Calculations on the (S_O–Sr_Hf) defect complex in baddeleyite-type hafnium dioxide with PBE0 (remark: S_O–Sr_Hf(+4) may not be converged) yield an E(4+/2+) - E_VBM of 1.98 eV.
Calculations on Al on Zn's site in ilmenite-type ZnTiO3 in R-3 with HSE06 (remark: further charges may be stable) yield an E(+/0) - E_VBM of 4.08 eV and an E_CBM - E(+/0) of 0.80 eV.
Calculations on the point defect V_Si in silicon carbide in P3m1, trigonal (on the 1b lattice site, (x, y, z) = (1/3, 2/3, 0.2)) with HSE06 yield an E(2+/+) - E_VBM of 1.31 eV, an E_CBM - E(2+/+) of 1.32 eV, an E(-/2-) - E_VBM of 2.41 eV and an E_CBM - E(-/2-) of 0.22 eV.
Calculations on the point defect V_K in K3Na2SnP3 in Cmce, orthorhombic (16g site at (0.17, 0.23, 0.82)) with r2SCAN+rVV10 with HSE06 band edges (remark: further charges may be stable) yield an E(0/-) - E_VBM of 0.50 eV and an E_CBM - E(0/-) of 1.33 eV.
Calculations on the point defect Y_Sr in SrCu2O4 in I4_1/a, tetragonal with HSE06 (remark: further charges may be stable) yield an E(+/0) - E_VBM of 1.60 eV and an E_CBM - E(+/0) of 0.71 eV.
With DD-RSH-CAM, we obtain for Cd on Zn's site in CdZn4O5 in I-4m2 (site 4e at 0 0 0.39) (remark: further charges may be stable) an E(2+/0) - E_VBM of 0.01 eV and an E_CBM - E(2+/0) of 2.90 eV.
Calculations on I on Te's site in Sr3Te2S in I4/mmm with HSE06 (remark: further charges may be stable) yield an E(+/0) - E_VBM of 2.48 eV and an E_CBM - E(+/0) of 0.03 eV.
Calculations on the point defect Ba_Ga in cubic gallium(III) arsenide with DD-RSH-CAM yield an E(+/0) - E_VBM of 0.45 eV, an E_CBM - E(+/0) of 1.07 eV, an E(0/-) - E_VBM of 0.75 eV and an E_CBM - E(0/-) of 0.78 eV.
Calculations on the point defect Sn_In in In2TeSe2 in I4_1md, tetragonal with HSE06 yield an E(+/-) - E_VBM of 1.40 eV and an E_CBM - E(+/-) of 0.80 eV.
With r2SCAN with HSE06 band edges, we obtain for the point defect N_S in Ag2MgGeS4 in I-4, tetragonal an E(0/-) - E_VBM of 0.91 eV and an E_CBM - E(0/-) of 1.51 eV.
With r2SCAN+rVV10 with HSE06 band edges, we obtain for the point defect V_Cl in iodine trichloride in P2_1/c, monoclinic (4e (0.29, 0.08, 0.32)) an E(+/0) - E_VBM of 0.81 eV, an E_CBM - E(+/0) of 2.08 eV, an E(0/-) - E_VBM of 1.57 eV and an E_CBM - E(0/-) of 1.32 eV.
Calculations on the point defect V_Hg in ordered Hg0.25Zn0.75Se in Pmn2_1, orthorhombic with HSE06 yield an E(2+/0) - E_VBM of 0.29 eV, an E_CBM - E(2+/0) of 1.40 eV, an E(0/2-) - E_VBM of 0.53 eV and an E_CBM - E(0/2-) of 1.16 eV.
Calculations on N on Ga's site in Ca6GaN5 in P63/mcm with r2SCAN with HSE06 band edges (remark: further charges may be stable) yield an E(2+/+) - E_VBM of 1.53 eV, an E_CBM - E(2+/+) of 0.10 eV, an E(+/0) - E_VBM of 1.60 eV and an E_CBM - E(+/0) of 0.03 eV.
With r2SCAN+rVV10 with HSE06 band edges, we obtain for the point defect N_Se in β-gallium(II) selenide in P6_3/mmc, hexagonal an E(0/-) - E_VBM of 0.22 eV and an E_CBM - E(0/-) of 1.66 eV.
Calculations on Ge on S's site in PdGeS3 in C2/m (site 4i at 0.42 0 0.71) with HSE06 (remark: further charges may be stable) yield an E(2+/0) - E_VBM of 0.58 eV, an E_CBM - E(2+/0) of 1.65 eV, an E(0/-) - E_VBM of 1.61 eV, an E_CBM - E(0/-) of 0.62 eV, an E(-/2-) - E_VBM of 1.91 eV and an E_CBM - E(-/2-) of 0.31 eV.
With PBE0, we obtain for the point defect As_Ge in rutile germanium oxide in P4_2/mnm, tetragonal an E(+/-) - E_VBM of 4.00 eV.
With r2SCAN+rVV10 with HSE06 band edges, we obtain for the point defect O_As in Sr4As2O in I4/mmm, tetragonal an E(+/0) - E_VBM of 1.34 eV and an E_CBM - E(+/0) of 0.49 eV.
Calculations on the point defect V_Y in YSc3O6 in Ia-3, cubic with HSE06 yield an E(2-/3-) - E_VBM of 1.54 eV and an E_CBM - E(2-/3-) of 3.89 eV.
Calculations on the point defect Hg_i in MgHg2Se3 in Imm2, orthorhombic with HSE06 (remark: further charges may be stable) yield an E(2+/+) - E_VBM of 0.95 eV, an E_CBM - E(2+/+) of 0.02 eV, an E(+/0) - E_VBM of 0.97 eV and an E_CBM - E(+/0) of 0.00 eV.
Calculations on the point defect As_Te in zinc-blende cadmium telluride in F-43m, cubic with DD-RSH-CAM (remark: further charges may be stable) yield an E(+/0) - E_VBM of 0.12 eV, an E_CBM - E(+/0) of 1.85 eV, an E(0/-) - E_VBM of 0.46 eV and an E_CBM - E(0/-) of 1.51 eV. Measurements on CdTe (F-43m) find a defect level above the valence band of 92 meV, or 0.092 eV (for As, shallow acceptor, Te site).
With HSE06, we obtain for the point defect O_i in Sr2Al2O5 in Ima2, orthorhombic (remark: further charges may be stable) an E(-/2-) - E_VBM of 1.06 eV and an E_CBM - E(-/2-) of 3.51 eV.
Calculations on the point defect Y_Sc in Y3ScO6 in Ia-3, cubic with DD-RSH-CAM yield an E(0/-) - E_VBM of 6.29 eV, an E_CBM - E(0/-) of 0.44 eV, an E(-/2-) - E_VBM of 6.46 eV and an E_CBM - E(-/2-) of 0.26 eV.
Calculations on the point defect Si_V in Sr2VN3 in C2/c, monoclinic with r2SCAN with HSE06 band edges (remark: further charges may be stable) yield an E(0/-) - E_VBM of 0.66 eV and an E_CBM - E(0/-) of 1.88 eV.
Calculations on the (Al_Si–Se_Si) defect complex in c-silicon with HSE06 yield an E(+/0) - E_VBM of 0.92 eV and an E_CBM - E(+/0) of 0.22 eV.